DFT results

DFT-HSE06 predicts that Hf₆GeSi (space group #200) has a bulk modulus K of 120 GPa.
DFT-r2SCAN predicts that NiEu (space group #63) (in the EuPd lattice) has an avg. Fermi velocity vF of 0.539 10⁵ m/s, a spin polarisation of the electronic states near the Fermi level of 92.72 % and a max. atomic spin moment ms of 6.542 Bohr magnetons.
rVV10 predicts that C₂₂H₁₈N₂O₂S₄ (space group #14) has a lowest zone-center optical phonon frequency (negative if imaginary) of 24.56 1/cm.
DFT-HSE06 predicts that Cu₄Pb₄TeSSe₄ (space group #2) has a calculated minimum direct energy gap of 0.791 eV.
DFT-PBEsol predicts that W₅Mo₄ (space group #12) ((001)-plane biaxial strain: -2%) has a DOS near EF (about ±0.2 eV) of 0.525 states/eV per atom, a strain energy per atom of 22.84 meV per atom and an average in-plane stress (tensile positive) of -11.87 GPa.
DFT-PBEsol predicts that CrW₄TaN₆ (space group #187) has a DOS near EF (about ±0.4 eV) of 0.574 states/eV per atom, a spin polarisation of the electronic states near the Fermi level of 8.50 % and a max. atomic spin moment ms of 0.481 Bohr magnetons.
MACE-MPA-0 (machine-learned potential) gives Ru₃ZrGe₂Si₂ (space group #6) an isotropic shear modulus μ (Hill approximation) of 39.25 GPa, a Young's modulus (Voigt–Reuss–Hill average) of 108.2 GPa, a Voigt-Reuss-Hill Poisson ratio ν_VRH of 0.378, a longitudinal wave velocity of the polycrystalline aggregate of 4.928 km s⁻¹, an isotropic aggregate VS of 2.183 km s⁻¹ and a Debye temperature from elastic constants of 297.3 K.
GAM gives HfSi₄C₄Sn (space group #8) ((001)-plane biaxial strain: +1.5%) a volume of 13.6 Å^3/atom.
DFT-r2SCAN predicts that Na2AgAsSeS3 (space group Cm) has a volume of 23.8 Å^3/atom.
DFT-PBEsol gives SnAg₂SrS₃Se (space group #4) an E_form of -0.72 eV per atom.
TM gives GaFe₄Ti₃ (space group #123) ((001)-plane biaxial strain: +1.5%) (remark: doubtful) a DOS near EF (about ±0.2 eV) of 0.546 states/eV per atom.
DFT-PBEsol gives Au₃ScO₆ (space group #2) a volume of 13.4 Å^3/atom.
DFT-PBEsol gives Fr₂AsOF₅ (space group #107) (remark: doubtful: the cell isn't fully relaxed) a calculated minimum direct energy gap of 3.168 eV.
DFT-r2SCAN predicts that 2H-CuAlO2 (space group P63/mmc) (+2.4% uniaxial strain along [11-20]) has an electron effective mass m* of 0.71 m0.
GLLB-SC gives Ge₃Cl₂Br₄ (space group #164) (remark: doubtful: the result may have an error that comes from the set-up or the analysis) an electron effective mass m* of 0.54 m0.
DFT-r2SCAN predicts that Rh₃PtCo₄ (space group #160) (10 GPa) has a DOS near EF (about ±0.2 eV) of 1.067 states/eV per atom, a spin polarisation of the electronic states near the Fermi level of -34.43 % and a max. atomic spin moment ms of 2.076 Bohr magnetons.